DFT results

Formula & Symmetry & System & Theory & Result \\
\hline
OsSi7O16 & P1 & - & HSE06 & calculated smallest valence-to-conduction band separation at the same k-point 2.41 eV \\
orthorhombic CaNb2O4 (calcium niobium oxide) & Pbcm & - & r2SCANh & formation energy per atom -2.9 eV per atom \\
orthorhombic YMoB4 (yttrium molybdenum boride) & Pbam & - & r2SCAN+rVV10 & formation energy per atom -0.7 eV per atom \\
tetragonal Mn6AlSi (manganese aluminum silicide) & P4/mmm & - & r2SCAN & D_calc 6.30 g/cm^3; ΔE vs. competing phases 1 meV/atom; cohesive energy (E_coh) 3.69 eV per atom; electronic DOS g(EF) 0.55 per eV per atom \\
tetragonal intermetallic AcIr2Zn4 & P4_2/mnm & (211) facet & r2SCAN & work function Φ 3.8 eV \\
orthorhombic Pb27TiSn8Te36 (lead titanium tin telluride) & Pmm2 & - & r2SCAN+rVV10 & modulus of rigidity 25 GPa; elastic modulus 63 GPa \\
Hf3Ga3C5 & P63/mmc & - & r2SCAN & formation energy per atom -0.4 eV per atom \\
SrSi6N8 & Imm2 & - & HSE06 & calculated smallest valence-to-conduction band separation at the same k-point 4.86 eV \\
cubic NaSrHfNbO6 & F-43m & - & the study of doping limits (r2SCAN, against HSE06's band edges) & p-type Fermi level limit above Ev 2.32 eV \\
rhombohedral CdGa4Sb4Se & R3m & - & the study of doping limits (r2SCAN, against HSE06's band edges) & upper limit of the Fermi level under n-type doping, measured down from the CBM -0.16 eV; p-type Fermi level limit above Ev -0.47 eV; larger of the n-type and p-type doping limits -0.16 eV \\
hexagonal Hf2Al3C4 (hafnium aluminum carbide) & P6_3/mmc & interstitial F & PBEsol & single-atom fluorine binding energy in the host 1.29 eV; excess volume of the cell with one added F atom over the pristine cell 7.1 Å³; change in total magnetic moment of the cell on adding one F atom 0.00 μ_B \\
D019 MoIr3 & - & (20-21) facet & r2SCAN & E_surf 3.1 J m⁻² \\
scheelite-type YVO4 & - & Cd substituting for Y & r2SCAN, against HSE06's band edges & donor ionisation energy (EC − ED) 3.62 eV; EA − EV 0.78 eV; deepest defect transition level, from the nearer of the VBM and CBM 0.78 eV \\
orthorhombic HgGeN2 & Pna2_1 & - & HSE06 & formation energy per atom 0.4 eV per atom \\
monoclinic Zn3Ta2O8 (zinc tantalum oxide) & C2/c & - & HSE06 & formation energy per atom -2.3 eV per atom \\
cubic Sn15MoTe16 (tin molybdenum telluride) & Im-3m & - & HSE06 & calculated VBM–CBM gap 0.0 eV \\